Computed values

DFT (r2SCAN) gives a neutral vacancy on the nitrogen sublattice (V_N) (site 4 of 5) in Ga1 In5 N5 Sb1 in P3m1 (supercell of 36 atoms) a mean radial displacement of the defect's first coordination shell (positive outward) of -0.098 Å and a maximum host-atom displacement Δr_max of 0.128 Å.
vdW-DF predicts that the (1 1 0) facet of YAlO3 (yttrium monoaluminate) in Pmc21 (11.8 Å thick film) has a calculated band gap Eg of 3.8 eV.
DFT (r2SCAN) gives a thin (100)-oriented layer of Pd4 Si4 Sr1 (slab thickness of about 8 Å, indexed in the ordered cell, Pd atoms nearest the surface replaced with Pt) a workfunction of 4.4 eV.
DFT (r2SCAN) gives Ga4 Ir5 Ru1 (1 0 1) in P4/mmm (11.2 Å thick film) a ⟨dNN⟩ of 2.508 Å, a z_max − z_min of the slab's atomic positions of 10.66 Å and a shortest interatomic distance of 2.425 Å.
WC predicts that Ag2 Ba1 In2 (1 0 0) in P4/nmm (7.2 Å thick film) has a density of states within about 0.2 eV of the Fermi energy of 0.667 states/eV per atom.
PET-MAD-S 1.6 (machine-learned potential) gives Fr2 Rb1 Sb1 (0001) in P63/mmc (18.0 Å thick film) a surface formation energy of 0.1 J m⁻².
DFT (r2SCAN) predicts that manganese at the vanadium position (Mn_V) (site 4 of 4) in Hf1 Mo3 V8 in P3m1 (1 of 24 replaced) has a unit-cell parameter a of 4.995 Å, a c-axis length of 8.071 Å, a ⟨dNN⟩ (dopant site, 12-fold coordination) of 2.684 Å and an atomic volume change ΔΩ/Ω0 of -0.534 %.
hybrid DFT (HSE06) predicts that ordered Ba2AuAs0.5P0.5 in P2/m has a calculated largest spacing between adjacent energy levels near the Fermi level of 1.101 eV and a calculated electronic gap between occupied and empty levels of 1.101 eV.
hybrid DFT (HSE06) gives magnesium at the titanium position (Mg_Ti) (site 3 of 3) in ordered Hf0.5Ti1.5AlC in P3m1 (1 of 12 replaced) a density of states within about 0.4 eV of the Fermi energy of 0.303 states/eV per atom.
r²SCAN+D3(BJ) predicts that a nanosheet of H1 Rh1 S2 in Pmn21 (3-layer slab) has an effective mass of electrons of 0.24 m_0.
rev-vdW-DF2 predicts that Lu3 O12 Sb3 Te1 in P1 has a calculated band gap Eg of 1.6 eV.
DFT-PBEsol predicts that palladium at the nickel position (Pd_Ni) (3-fold site) in Ge4 Nb1 Ni3 Ti4 in Pm (1 of 6 replaced) has a ΔE_sub of -0.2 eV.
DFT (r2SCAN) predicts that Nb1 Pt12 Zn3 in P4/mmm has a unit-cell parameter a of 3.921 Å and a c-axis length of 15.60 Å.
PBEsol+SOC gives CeCoSb2 in P4/nmm a total magnetic moment per atom of 0.2 μ_B/atom.
DFT (LDA) predicts that ordered WS1.5Te0.5 in P2/m has a calculated band gap Eg of 0.7 eV.
DFT (r2SCAN) predicts that the neutral indium self-interstitial (In_i) in Au4 In2 Sb1 in P21/m (supercell of 28 atoms) has a density of states within about 0.4 eV of the Fermi energy of 0.369 states/eV per atom.
HISS predicts that a nanosheet of Mo1 S10 Sn4 in C2/m (thickness 1 layer) (remark: doubtful) has an electron affinity χ of 6.2 eV.
hybrid DFT (HSE06) gives a neutral indium-on-gallium antisite defect (In_Ga) (site 2 of 2) in Ga1 In1 N3 Sc1 in C2 (supercell of 36 atoms) a calculated largest spacing between adjacent energy levels near the Fermi level of 3.056 eV and a calculated electronic gap between occupied and empty levels of 3.056 eV.
hybrid DFT (HSE06) gives germanium at the gallium position (Ge_Ga) (site 2 of 2) in B4 Ga3 P7 in I-4m2 (dopant: Ge, 16.7%) a calculated largest spacing between adjacent energy levels near the Fermi level of 0.560 eV and a calculated electronic gap between occupied and empty levels of 0.000 eV.
hybrid DFT (HSE06) gives ordered In0.2Ga0.8As0.4Sb0.6 in R3m (remark: doubtful: it includes the strain energy of another functional's geometry) a formation enthalpy of -0.3 eV atom⁻¹.
vdW-DF-cx gives aluminum at the tantalum position (Al_Ta) in rocksalt tantalum monocarbide in Fm-3m (1 of 16 replaced) (remark: doubtful: it includes the strain energy of another functional's geometry) a ΔE_sub of 1.8 eV.
hybrid DFT (HSE06) gives a thin (11-20)-oriented layer of Ni1 O2 Pt1 (slab thickness of about 7 Å, indexed in the ordered cell, Ni atoms nearest the surface replaced with Hg) (remark: doubtful: the cells may be in different spin or electronic states, so their differences needn't come from the stated change) a density of states within about 0.2 eV of the Fermi energy of 0.196 states/eV per atom.
DFT (r2SCAN) predicts that Ge3 La1 Y1 (0 0 1) in Cmcm (8.0 Å thick film) has a workfunction of 3.6 eV.
r²SCAN+rVV10+SOC predicts that Cu1 Nb3 Ru4 (1 0 0) in I4/mmm (4.4 Å thick film) has a workfunction of 4.6 eV.